Computed values

α-cristobalite SiO2(101) with 4.9 single silanols per nm², Ga atom (in C6H19GaN3; bonded to 3 N, and to O of the surface) of reacted Ga(NMe2)3 (turned into C6H19GaN3 (with H from the slab, on O)), coverage 0.61 per nm²; r2SCAN on r2SCAN+rVV10 geometries (remark: other products may be lower); ground-state partial charge on Ga from Bader analysis 1.74 e; Bader charge on Ga in the core-hole state, including the charge of the hole 2.08 e; ΔN_Bader of the adsorbate (core-hole state minus ground state, overestimates charge transfer) 0.17
bare NiAl(110), Ga atom (bonded to 3 C, and to Ni and 2 Al of the surface) of intact adsorbed GaEt3, coverage 1.08 per nm²; r2SCAN on r2SCAN+rVV10 geometries (remark: at best metastable, as a reacted form is lower); ground-state partial charge on Ga from Bader analysis 0.88 e; Bader charge on Ga in the core-hole state, including the charge of the hole 0.86 e; ΔN_Bader of the adsorbate (core-hole state minus ground state, overestimates charge transfer) 0.84